DFT results

H–Si(111) (one H on each surface Si), ordered monolayer of the alkyne C8H6 (Si-H* + R-C≡CH → Si-CH=CHR*, R = phenyl), packing density 3.13 molecules/nm², 2 per supercell by rev-vdW-DF2 -> mean count of surface attachment bonds 1 per molecule, mean molecule–substrate carbon–silicon bond distance 1.87 Å